PBEsol on HSE06 geometries run on HfZrO4 in Pc, W on Hf's site, polar orthorhombic phase, Hf and Zr in alternate (001) planes, charge +1, spin 1/2, about C1 symmetry, nucleus: W with 7 O at 1.93 to 2.21 Å, part of the defect and with the most spin (remark: transition-metal guests' couplings missed their lab check; much of the isotropic part may be the PAW potential's error; the PAW potential made test molecules' isotropic parts too large; the orbital term is left out, and may be large; the isotropic part lacks core polarization) finished: A_iso(¹⁸³W) = -110 MHz